Simulation summary

| crystal | space group | system | functional | electron work function [eV] |
|---|---|---|---|---|
| tetragonal GdZnSn2 | P4/nmm, tetragonal | (101)-oriented surface, d_slab = 11.9 Å | HSE06 | 4.44 |
| rhombohedral CaMgAu4In2 | R-3m, rhombohedral | (11-20)-oriented surface, d_slab = 4.8 Å | PBEsol | 3.79 |
| tetragonal Sc2RuSn | P4/mmm, tetragonal | (110)-oriented surface, d_slab = 6.8 Å | HSE06 | 3.99 |
| WRu3Al2 | - | (110) surface slab, ≈8-Å-thick layer, film plane {110} in the underlying cubic frame, outermost Al exchanged for Ni | PBEsol | 5.04 |
| VPd5 | Cmmm | (010) surface, 22.8 Å film | HISS | 4.88 |
| orthorhombic NbWMo4 | Cmm2, orthorhombic | (100)-oriented surface, d_slab = 6.3 Å | HISS | 3.75 |
| Fe5B2 | Cmmm | (100) surface, 7.2 Å film | AM05 | 4.01 |
| tetragonal Co3GaAl2 | P4/mmm, tetragonal | (110)-oriented surface, d_slab = 4.0 Å | PBEsol+SOC | 4.75 |
| monoclinic TaTi2Sn2Se10 | C2/m, monoclinic | free-standing 2D crystal, 1 layer thick | r2SCAN+D3(BJ)-ATM | 5.52 |
| B2 RhGa | Pm-3m, cubic | (110)-oriented surface, d_slab = 4.2 Å | WC | 4.71 |
| PtNiCu6 | C2/m | (010) surface, 5.5 Å film | SOGGA | 4.89 |
| trigonal MgLaNi2P2 | P-3m1, trigonal | (11-20)-oriented surface, d_slab = 7.9 Å | r2SCAN | 3.63 |
| orthorhombic Sr2CaAu | Pnma, orthorhombic | (010)-oriented surface, d_slab = 10.3 Å | r2SCAN | 2.58 |
| CrMnAl2 | P4mm | (110) surface, 8.2 Å film | r2SCAN+rVV10 | 4.72 |
| Ir2ZnAl | - | (110) surface slab, thickness of about 13 Å, with substitution of the outermost Ir by Sc | PBEsol | 2.88 |
| hexagonal Sc2Ni3Si | P63/mmc, hexagonal | (10-10)-oriented surface, d_slab = 4.3 Å | HSE12 | 3.48 |